[DFT-r2SCAN] Nb3W6Ta2Mo in Immm, at 4.5 GPa: first-shell Nb bond distance (max.) = 3.220 angstrom, ΔV/V = -1.664 %
[DFT-r2SCAN] NbAs2 in C2/m, under biaxial strain of +1.2% in the (001) plane: first-shell Nb bond distance (max.) = 3.456 angstrom, lattice strain perpendicular to the (001) planes = -0.683 %
[DFT-r2SCAN] Nb2TaSiGe5 in C2, under biaxial strain of -1.2% in the (001) plane: first-shell Nb bond distance (max.) = 2.859 angstrom, lattice strain perpendicular to the (001) planes = 0.414 %
[DFT-PBEsol] Nb2Co7 in C2/m (remark: doubtful): first-shell Nb bond distance (max.) = 3.260 angstrom